Computed values

r2SCAN+rVV10 (on a learned potential's structures, which DFT didn't relax again where its forces were small, with any size correction from that potential's own relaxations) gives PdIn [P6/mmm, #191] (ion: Pd, by: vacancy, directions: 1) a Pd vacancy migration barrier along the lowest-energy path of 1.27 eV.